Mo diffusion along the (21-31) twin boundary in hcp Ru by RPBE (remark: the same calculation in r2SCAN missed its lab check) → Em(Mo_Ru–V_Ru) along [-12-1-3] 1.79 eV, migration barrier of the pair of substitutional Mo and a vacancy on Ru sites (in the plane, perpendicular to [-12-1-3]) 1.88 eV, migration energy of the Mo interstitial or interstitialcy along [-12-1-3] 1.24 eV, migration barrier of the Mo interstitial or interstitialcy (in the plane, perpendicular to [-12-1-3]) 1.68 eV